Calculated properties

Within r2SCAN, CaAgPb2 in P4/nmm is found to have a ΔHf of -0.32 eV/atom.

YAgAl in C2/m was studied in SCAN+rVV10, where its ΔHf equals -0.53 eV/atom.